## amorphous InGaZnO4 of low density (4.75 g/cm³), O atom (bonded to 1 In, 1 Ga and 1 Zn at 1.84 to 2.08 Å), defect-free, quenched sample 7
r2SCAN with semicore states results
remark: such values missed their lab check; a learned potential made the glass
¹⁷O NMR quadrupolar coupling parameter C_Q: 5.55 MHz